DFT results

a-SiO$_{2}$ (4.1 OH/nm²), reaction O-[C3H9Si]* + Zr(NMe2)4 → O-Zr(NMe2)3* + [C3H9Si]NMe2 (Zr(NMe2)4 = tetrakis(dimethylamido)zirconium) at a full inhibitor layer of (dimethylamino)trimethylsilane (bound by SiMe3(NMe2) + H* → SiC3H9* + C2H7N; 2.8 per nm²), 1.45 nm² cell / optB88-vdW//r²SCAN+rVV10 (remark: not checked against measurements; one patch of a glass that a learned potential made; the slab has a lower form) / ΔE$_{TS}$ (vs. separated reactants): 1.21 eV / activation energy E$_{a}$ referenced to the adsorbed state: 2.22 eV / adsorbed-product state energy with respect to the isolated reactants: -0.08 eV / overall reaction energy, separated reactants to separated products: -0.68 eV
As in place of one Cu atom 4.1 Å below the Cu(111) surface / BEEF-vdW on rescaled rev-vdW-DF2 geometries (remark: the same calculation in rev-vdW-DF2 missed its lab check on pure metals) / E$_{subst}$ for As replacing Cu, with μ(As) = E(AsH$_{3}$, gas) − (3/2)E(H$_{2}$, gas) and μ(Cu) = E(solid Cu) per atom: -0.44 eV
Si(100)-(2×1) passivated with one H per dimer atom, in which 5.1 H/nm² have been swapped for I, 1.18 nm² cell / HSE06//r²SCAN+rVV10 (remark: r2SCAN+rVV10 missed its lab check on level shifts) / shift of the vacuum level from the unmodified surface, relative to the potential deep in the slab: 0.58 eV
gas-phase reaction SiMe2(NMe2)2 + HF → SiMeF(NMe2)2 + CH4 / transition-state theory on PBE0-D3(BJ) (remark: not checked against measurements; the barrier from the reactants' complex may be much higher) / log10 of the rate per molecule in s⁻¹ at a co-reactant partial pressure of 100 Pa and 200 °C: -12.4 / log10 of the rate per molecule in s⁻¹ at a co-reactant partial pressure of 100 Pa and 300 °C: -9.8 / log10 of the rate per molecule in s⁻¹ at a co-reactant partial pressure of 100 Pa and 400 °C: -8.0